According to HSE06+D3(BJ), ordered GeS₁.₇₅Te₀.₂₅ (space group Pm, monoclinic) has a mean density of states in a window of roughly ±0.4 eV centred on EF of 0.118 states/eV per atom.
At the r²SCAN+D3(BJ) level, ZrTiTe4 (space group P2/m) (-1% uniaxial strain along [001]) shows a longest Zr bond length in the first coordination shell of 2.879 Å and an average transverse strain of 0.215 %.
According to GGA-PBEsol, Na2CdS2 (space group P3m1) has a hole conductivity effective mass (directional harmonic mean) of 0.430 m0, a Voigt–Reuss–Hill shear modulus of 16.09 GPa, a Young's modulus E in the Hill approximation of 41.68 GPa, an elastic stiffness coefficient c11 of 68.05 GPa and an elastic stiffness coefficient c12 of 35.91 GPa.
According to OFR2, SnGe5C2 (space group Cmm2) (at 8 GPa) has an atomic volume of 16.6 Å³ per atom.